Computed values

According to r²SCAN on r²SCAN+rVV10 geometries, a free-standing (101) slab of tetragonal (P42/nmc) ZrO₂ with 6 cation layers (indexed on a 3.6 × 3.6 × 5.2 Å cell, bare, doped with 1 Ge for Zr per 45 Å² cell, dopants in the middle layers) (remark: not checked against measurements) has a dopant solution energy (source: rutile GeO₂, sink: monoclinic ZrO₂) of 0.250 eV per Ge and a doping-induced change in vacuum-level offset (absolute value) of 0.03 eV.
At the one-shot HSE06 on r²SCAN+rVV10 orbitals and geometries level, a free-standing Hf₀.₅Zr₀.₅O₂ slab (parent phase: polar orthorhombic Pca21, orientation: (100), cation layers: 6) (polar axis c, Hf and Zr in alternate planes, 1×2 cell, bare, doped with 1 Ge for Hf per 51 Å² cell, dopants in the outermost cation layer at the face with the lower vacuum level before doping) (remark: not checked against measurements; the doped film is only metastable) shows a dopant solution energy (source: rutile GeO₂, sink: monoclinic HfO₂) of -0.595 eV per Ge.